[LDA] Bi3Ga2Mg3 (space group Fmmm, No. 69) (remark: doubtful: it includes the strain energy of another functional's geometry): energy relative to the composition-weighted average of GaBi3 and GaMg3 in their Pm-3m forms = -77.27 meV atom⁻¹